DFT results

compound; case; theory; remark; ¹⁷O quadrupole coupling constant (C_Q) [MHz]
low-density a-InGaZnO4 model with ρ = 5.53 g·cm⁻³; "O atom (bonded to 3 In and 1 Zn; 2.59 Å from the defect) at an O vacancy holding two H (charge +2; as one H on metal and a hydroxyl; the missing O was bonded to 4 In; nearest metals In at 2.3 Å, In at 2.3 Å, In at 2.3 Å, In at 2.6 Å and Ga at 3.6 Å)"; LAK on r2SCAN geometries; "such values missed their lab check; a learned potential made the glass"; -2.09